Simulation summary

Q: What does hybrid DFT (HSE06) give for ZnCuAgSiS4 [#82]?
A: The volume is 20 Å³/atom.

Task: estimate the PET-MAD-S 1.6 (machine-learned potential) result for CdSrBaF6 [#44].
Answer: volume 16 Å³/atom

Task: estimate the SevenNet-0 (machine-learned potential) result for Cr2Ti3 [#166] (remark: doubtful: it relaxed to a cell whose proportions differ from the given one's by over 8%).
Answer: volume 15 Å³/atom

Q: What does AM05 give for CsCl-type iron monosilicide (at 6 GPa)?
A: The volume is 10 Å³/atom.

Task: estimate the MACE-MPA-0 (machine-learned potential) result for Pt8CuMn [#83] (remark: not the ground state).
Answer: volume 15 Å³/atom

Task: estimate the DFT (r2SCAN) result for WPt [Pmma].
Answer: volume 15 Å³/atom

Q: What does DFT (r2SCAN) give for Ga3NPAs [#156] (at 10 GPa)?
A: The volume is 16 Å³/atom.

Task: estimate the HISS+SOC result for Ni2Ti [#227].
Answer: volume 12 Å³/atom

Q: What does rev-vdW-DF2 give for Zr2HfS2Se4 [#156] (-1.5% biaxial strain in the (0001) plane)?
A: The volume is 24 Å³/atom.

Task: estimate the optB88-vdW result for ruthenium monosilicide [#63].
Answer: volume 15 Å³/atom

Task: estimate the MACE-MPA-0 (machine-learned potential) result for LuSr2AsO6 [#225].
Answer: volume 13 Å³/atom

Q: What does BEEF-vdW give for Sn4SSe7 [#156]?
A: The volume is 29 Å³/atom.